Calculated properties

hexagonal ScIrSn(101̄0) slab in P6̄2m, #189, 6.5 Å film; BEEF-vdW (remark: doubtful: it includes the strain energy of another functional's geometry); surface energy 1.46 J/m²
tetragonal Fe₂NiAs(100) slab in I4/mmm, #139, 7.0 Å film; DFT (LDA) (remark: doubtful: it includes the strain energy of another functional's geometry); surface energy 2.17 J/m²
rhombohedral ScInO(101̄1) slab in R3̄m, #166, 5.9 Å film; DFT-r2SCAN; surface energy 0.79 J/m²
tetragonal YBiV₂O₈(100) slab in I4̄m2, #119, 7.2 Å film; DFT-PBEsol; surface energy 0.43 J/m²
tetragonal SrLa₄Pt₄(100) slab in I4/m, #87, 19.1 Å film; SevenNet-l3i5 (machine-learned potential); surface energy 0.43 J/m²
tetragonal V₄Al₃(100) slab in I4/mmm, #139, 7.8 Å film; HISS (remark: doubtful: it includes the strain energy of another functional's geometry); surface energy 2.53 J/m²
hexagonal CoMoAs₂(101̄0) slab in P6₃/mmc, #194, 14.8 Å film; DFT-HSE06 (remark: doubtful: it includes the strain energy of another functional's geometry); surface energy 1.82 J/m²
Hf2Ni2Sn in P42/mnm, (100) surface, 14.0 Å film; DFT-PBEsol; surface energy 2.11 J/m²
orthorhombic HfTiGe₄(010) slab in Amm2, #38, 3.7 Å film; PET-MAD-S 1.6 (machine-learned potential); surface energy 1.48 J/m²
orthorhombic titanium monoaluminide(010) slab in Pmma, #51, 13.5 Å film; DFT-PBEsol; surface energy 1.71 J/m²
trigonal Pd₂AuCuSn₄(101̄0) slab in P3̄m1, #164, 10.7 Å film; DFT-HSE06 (remark: doubtful: it includes the strain energy of another functional's geometry); surface energy 0.88 J/m²
HgZn2S3 in Fdd2, (010) surface, 17.6 Å film; DFT-r2SCAN; surface energy 0.38 J/m²
tetragonal Hf₂PdH₂(101) slab in I4/mmm, #139, 6.1 Å film; rMS-RPBEl (remark: doubtful: it includes the strain energy of another functional's geometry); surface energy 1.88 J/m²
cubic triplatinum tetroxide(111) slab in Pm3̄n, #223, 6.4 Å film; DFT-PBEsol; surface energy 1.64 J/m²
YScSe2 in P-3m1, (10-10) surface, 9.9 Å film; DFT-HSE06 (remark: doubtful: it includes the strain energy of another functional's geometry); surface energy 0.77 J/m²
EuIr2Si2 in I4/mmm, (100) surface, 8.1 Å film; DFT-PBEsol; surface energy 2.08 J/m²
trigonal Y₂CF₂(112̄0) slab in P3̄m1, #164, 5.4 Å film; DFT-HSE06; surface energy 1.71 J/m²
monoclinic CoCu₃(010) slab in C2/m, #12, 7.4 Å film; DFT-HSE06 (remark: doubtful: it includes the strain energy of another functional's geometry); surface energy 1.51 J/m²
rhombohedral In₅Sn(101̄0) slab in R32, #155, 9.9 Å film; DFT-r2SCAN (remark: doubtful: it includes the strain energy of another functional's geometry); surface energy 0.27 J/m²
CoNi2Al2 in I4/mmm, (001) surface, 21.5 Å film; r2SCAN+rVV10; surface energy 2.79 J/m²
GeC in P-6m2, (11-20) surface, 8.0 Å film; DFT-PBEsol; surface energy 1.92 J/m²
orthorhombic ZrSnTe₄(110) slab in Imma, #74, 5.6 Å film; DFT-r2SCAN; surface energy 0.24 J/m²
monoclinic Y₃Ag₂Si₄(010) slab in C2/m, #12, 6.3 Å film; DFT-HSE06 (remark: doubtful: it includes the strain energy of another functional's geometry); surface energy 1.28 J/m²
anatase-type ZrO2 in I41/amd, (110) surface, 7.1 Å film; rigid-ion Morse (force field); surface energy 2.67 J/m² [experiment: ZrO2 (amorphous): mean surface energy 0.7 J/m² (surface enthalpy, derived from experimental data)]